[HSE06] Ga3AlP4 (P-43m), Rh on Ga's site, an ordered alloy: d_min(Rh–P), q = -2 = 2.31 Å, off-center distance of the Rh dopant, charge state -2 = 0.19 Å